DFT results

Formula, Symmetry, System, Method, γ_surf [J/m^2]
Al2GaP2Sb (010), "Cm, No. 8", film 6.0 angstroms in thickness, HSE06, 0.80